First-principles data

diiron silicide (Fe₂Si) (I4/mmm, no. 139), (001) facet, 13.2 Å slab
functional: r²SCAN
magnetic moment: 1.31 μB per atom

ordered Sn₀.₅Ge₀.₅O₂ (I4₁md, no. 109)
functional: rSCAN
remark: doubtful: it includes the strain energy of another functional's geometry
ΔH_mix relative to SnO₂ (P42/mnm) and GeO₂ (P42/mnm): 46.48 meV/atom

W₂MoS₃Se₃ (Cm, no. 8), sheet, 2L
functional: PBE+D3(BJ)
remark: doubtful
IP: 4.89 eV

Ni₃Zn₂Sn₂ (C2/m, no. 12), (001) facet, 9.4 Å slab
functional: PBEsol
γ_surf: 1.32 J m⁻²

Pd (Fm-3m), (001) surface, 9.8 Å film
functional: EAM (force field)
γ_surf: 1.63 J m⁻²
expt.: Pd (fcc, Fm-3m): mean surface energy 2.1 J/m²

lutetium nickel borocarbide (LuNi₂B₂C) (I4/mmm, no. 139)
functional: r²SCAN
remark: doubtful: the average over energy may be far from the value at the Fermi level itself, and can even change the other way
D(E) averaged from about 0.4 eV below to about 0.4 eV above E_F: 0.386 states/eV per atom

geikielite (MgTiO3) (R-3), (0001) surface, 18.5 Å film
functional: PBEsol
γ_surf: 1.10 J m⁻²

TiNbN₂ (P6̄m2, no. 187)
functional: PBE
lowest optical-branch frequency at the BZ center (negative for an imaginary mode): 190.6 cm⁻¹